Computed values

According to DFT-r2SCAN, polar o-ZrO₂ with 6.25% of the cations replaced by Nd and 1.56% of the O sites left vacant as compensation ((001) film at -2% biaxial strain, one quasi-random Zr30Nd2O63 cell, single domain, axis 1 the long one and 3 along the polarization as counted from fluorite) (remark: not checked against measurements) has a C44 of 83 GPa, a C55 of 82 GPa and a C66 of 121 GPa.

According to r2SCAN+rVV10, polar orthorhombic ZrO₂ (space group Pca2_1) with 12.5% of the cations replaced by La and 6.25% by Mo (stress-free, one quasi-random Zr26La4Mo2O64 cell, single domain, axis 1 the long one and 3 along the polarization as counted from fluorite) (remark: not checked against measurements) has a C44 of 68 GPa, a C55 of 56 GPa and a C66 of 89 GPa.

At the DFT-PBEsol level, polar o-Hf₀.₇₅Zr₀.₂₅O₂ with 3.12% of the cations replaced by Mg and 1.56% of the O sites left vacant as compensation (stress-free, one quasi-random Hf23Zr8MgO63 cell, single domain, axis 1 the long one and 3 along the polarization as counted from fluorite) (remark: not checked against measurements) shows a C44 of 83 GPa, a C55 of 82 GPa and a C66 of 119 GPa.

At the DFT-r2SCAN level, the polar Pca2₁ phase of Hf₀.₇₅Zr₀.₂₅O₂ with 3.12 cat.% Ti (stress-free, one quasi-random Hf23Zr8TiO64 cell, single domain, axis 1 the long one and 3 along the polarization as counted from fluorite) (remark: not checked against measurements) shows a C44 of 92 GPa, a C55 of 85 GPa and a C66 of 130 GPa.

At the DFT-PBEsol level, polar o-Hf₀.₂₅Zr₀.₇₅O₂ with 6.25% of the cations replaced by Y and 1.56% of the O sites left vacant as compensation (stress-free, one quasi-random Zr23Hf7Y2O63 cell, single domain, axis 1 the long one and 3 along the polarization as counted from fluorite) (remark: not checked against measurements) shows a C44 of 78 GPa, a C55 of 75 GPa and a C66 of 109 GPa.

According to DFT-r2SCAN, polar orthorhombic Hf₀.₅Zr₀.₅O₂ (space group Pca2_1) with 3.12% of the cations replaced by Sr and 6.25% by Ta (stress-free, one quasi-random Zr15Hf14Ta2SrO64 cell, single domain, axis 1 the long one and 3 along the polarization as counted from fluorite) (remark: not checked against measurements) has a C44 of 88 GPa, a C55 of 84 GPa and a C66 of 124 GPa.

According to DFT-PBEsol, Pca2₁ Hf₀.₅Zr₀.₅O₂ with 6.25% Al on cation sites and 3.12% F on anion sites (stress-free, one quasi-random Hf15Zr15Al2O62F2 cell, single domain, axis 1 the long one and 3 along the polarization as counted from fluorite) (remark: not checked against measurements) has a C44 of 80 GPa, a C55 of 75 GPa and a C66 of 110 GPa.

At the DFT (LDA) level, polar orthorhombic (Pca21) HfO₂ with Y on 12.5% of the cation sites and compensating vacancies on 3.12% of the O sites, with the dopants filling adjacent cation planes in turn, normal to the polar phase's b axis (stress-free, Hf28Y4O62 cell, single domain, axis 1 the long one and 3 along the polarization as counted from fluorite) (remark: not checked against measurements) shows a C44 of 82 GPa, a C55 of 71 GPa and a C66 of 109 GPa.

At the DFT-HSE06 level, polar orthorhombic HfO₂ (space group Pca2_1) with 3.12% of the cations replaced by Sr and 6.25% by Nb (stress-free, one quasi-random Hf29Nb2SrO64 cell, single domain, axis 1 the long one and 3 along the polarization as counted from fluorite) (remark: not checked against measurements) shows a C44 of 94 GPa, a C55 of 85 GPa and a C66 of 128 GPa.

At the DFT-PBEsol level, polar orthorhombic (space group No. 29) HfO₂ with Mg on 3.12% of cation sites, compensating V_O on 1.56% and uncompensated V_O on 3.12% of O sites (stress-free, one quasi-random Hf31MgO61 cell, single domain, axis 1 the long one and 3 along the polarization as counted from fluorite) (remark: not checked against measurements) shows a C44 of 83 GPa, a C55 of 81 GPa and a C66 of 119 GPa.

At the DFT-HSE06 level, Pca2₁ Hf₀.₅Zr₀.₅O₂ with 12.5% Ta on cation sites and 6.25% N on anion sites (stress-free, one quasi-random Hf14Zr14Ta4O60N4 cell, single domain, axis 1 the long one and 3 along the polarization as counted from fluorite) (remark: not checked against measurements) shows a C44 of 94 GPa, a C55 of 88 GPa and a C66 of 129 GPa.

According to DFT (LDA), polar o-HfO₂ with 6.25% of the cations replaced by Mg and 3.12% of the O sites left vacant as compensation ((111) film at -2% biaxial strain, one quasi-random Hf30Mg2O62 cell, single domain, axis 1 the long one and 3 along the polarization as counted from fluorite) (remark: not checked against measurements) has a C44 of 82 GPa, a C55 of 90 GPa and a C66 of 113 GPa.